Calculated properties

formula; space group; case; functional; max(α_a, α_b, α_c) − min(α_a, α_b, α_c) for 300–1200 K (MD, universal ML potential) [ppm/°C]
ZnRuO4; P2/c; temperature: 1200; PET-OMat; 21.0
TiPd4In3; I4/mmm; temperature: 1200; PET-MAD; 6.5
Hf3AlN; Cmcm; temperature: 1200; PET-MAD; 1.9
Hf3Ge; P42/n; temperature: 1200; PET-MAD; 2.6
LaPd6As4; P-6m2; temperature: 1200; PET-MAD; 0.9
Sc6Pt5Ag; Immm; temperature: 1200; PET-MAD; 2.0